Calculated properties

Crystal; Symmetry; Method; Result
tetragonal Cs2 Nb1 O4 Rb1; I-42m; DFT (r2SCAN); elastic Debye temperature 129.6 K
LaZnAsN; R3m; DFT-PBEsol; elastic Debye temperature 238.6 K
hexagonal C1 Ga1 O1 Y1; P6₃mc; hybrid DFT (HSE06); elastic Debye temperature 582.3 K
orthorhombic Nb2 Ni1 Si2; Immm; DFT-PBEsol; elastic Debye temperature 593.9 K
orthorhombic Ge2 Pb1; Imm2; DFT-PBEsol; elastic Debye temperature 202.7 K
Ba5SSe4; Immm; DFT-PBEsol; "elastic Debye temperature 220.5 K; hole mass (harmonic mean over directions) 0.479 m_e"
LiGaSTe; Cc; hybrid DFT (HSE06); elastic Debye temperature 248.5 K
tetragonal Rh1 Ta1; P4/mmm; DFT-PBEsol; elastic Debye temperature 332.4 K
tetragonal Ga1 Ir2 Mo1; P4/mmm; DFT-PBEsol; elastic Debye temperature 395.5 K
trigonal Ca2 O3 Sr1; P-3m1; DFT-PBEsol; elastic Debye temperature 561.6 K
tetragonal Cd1 S4 Sc2; P-42m; DFT-PBEsol; elastic Debye temperature 205.0 K
orthorhombic Au1 Cd5 Pd2; Cmmm; PET-MAD-S 1.6 (machine-learned potential); elastic Debye temperature 180.7 K
rhombohedral F2 K1 Tl1; R-3m; PBEsol+D3(BJ); elastic Debye temperature 209.4 K
tetragonal Co2 Ga1 Y3; P4/mmm; DFT (r2SCAN); elastic Debye temperature 332.9 K
monoclinic Al3 As4 In3 Sb2; Cm; DFT-PBEsol; elastic Debye temperature 262.8 K
tetragonal Al2 Se5; I4/m; DFT (r2SCAN); elastic Debye temperature 266.3 K